| Crystal | Space group | Functional | Result |
|---|---|---|---|
| Hg2Zn5Te7 | Cm | MACE-MPA-0+D3(BJ) (machine-learned potential) | Voigt–Reuss–Hill shear modulus 17.44 GPa; polycrystalline Young's modulus (Hill) 46.73 GPa; ν_VRH 0.340 |
| monoclinic HfTi7Mo6 | Pm, monoclinic | PET-MAD-S 1.6 (machine-learned potential) | Voigt–Reuss–Hill shear modulus 29.50 GPa; polycrystalline Young's modulus (Hill) 82.84 GPa; maximum phonon frequency at Γ (simulation cell) 261.1 cm^-1; excess enthalpy over a mechanical mixture of R-3m Ti4Mo3 and R-3m Hf4Mo3 0.473 meV/atom; ν_VRH 0.404; longitudinal sound velocity v_l (polycrystalline) 4.830 km/s |